Computed values

Compound  Case  Theory  Result
polar orthorhombic (Pca21) HfO2 with N on 3.12% of the anion sites and compensating vacancies on 1.56% of the O sites  (001) epilayer, biaxial strain ε∥ = 0%, cell contents Hf32O61N2  r2SCAN+rVV10  effective coordination of Hf atoms 6.7; mean bond length of hafnium atoms 2.131 Å; effective coordination of O atoms 3.4; mean bond length of oxygen atoms 2.130 Å; effective coordination of N atoms 3.8; mean bond length of nitrogen atoms 2.120 Å
antipolar orthorhombic (Pbca) HfO2 with uncompensated vacancies on 3.12% of the O sites  clamped to the polar phase's (001) plane at -2% biaxial strain, in its own lowest orientation, Hf32O62 cell  r2SCAN+rVV10  effective coordination of Hf atoms 6.6; mean bond length of hafnium atoms 2.132 Å; effective coordination of O atoms 3.4; mean bond length of oxygen atoms 2.130 Å